First-principles data

| compound | case | functional | remark | A_iso(²⁹Si) [MHz] | A_dip(²⁹Si) (A∥ = A_iso + 2A_dip) [MHz] |
|---|---|---|---|---|---|
| Si | boron at a substitutional site paired with indium at a substitutional site, charge -1, spin 1/2, about C3v symmetry, nucleus: Si with 4 Si at 2.35 to 2.36 Å, 6.25 Å from the atom with the most spin, mean of 3 alike | PBEsol on HSE06 geometries | the isotropic part lacks core polarization | -4.18 | -2.74 |